First-principles data

PBEsol run on trigonal Mo₃TiC₂Sn₂ in P3m1 finished: cell volume per atom = 14.5 Å³ per atom